Crystal, Symmetry, Functional, Remark, Highest optical phonon frequency at Γ [cm-1]
rhombohedral MgMn3O7, #148, r²SCAN+U, without LO-TO splitting, 712
monoclinic Al4S7Sn, #7, DFT (r2SCAN), without LO-TO splitting, 520
La4Ni3O10, Cmce, r²SCAN+U, has imaginary modes; without LO-TO splitting, 615
tetragonal BiGa2S4, #126, DFT (r2SCAN), without LO-TO splitting, 400
hexagonal Ba2CuMg2P3, #194, DFT (r2SCAN), without LO-TO splitting, 369
triclinic Co(C2H8N2)(C2O4), #2, r²SCAN+rVV10, without LO-TO splitting, 3466
monoclinic RbVO2(SO4)·3H2O, #4, DFT (r2SCAN), without LO-TO splitting, 3694
monoclinic AsGeSe, #12, r²SCAN+rVV10, without LO-TO splitting, 313